Calculated properties

When strontium bismuth arsenide (Sr8Bi5As) [I-4] is calculated with DFT-PBEsol, the shear modulus is 15 GPa and the Young's modulus is 39 GPa. When Pr2Ir3Al9 [Cmcm] is calculated with DFT (r2SCAN) (remark: 4f levels left out), the calculated band gap is 0.0 eV.